Simulation summary

EAM (force field) gives AgAl2Cu4Ni (R3m, #160) (uniaxial [11-20] strain of +1.6%, laterally clamped) a total energy per atom referenced to zero strain of 1.745 meV atom⁻¹ and a uniaxial tensile stress (negative in compression) of 2.462 GPa. DFT (PBEsol) predicts that cassiterite (O2Sn) (-1.5% uniaxial deformation along [001]) has a total energy per atom referenced to zero strain of 2.607 meV atom⁻¹ and a uniaxial tensile stress (negative in compression) of -4.663 GPa.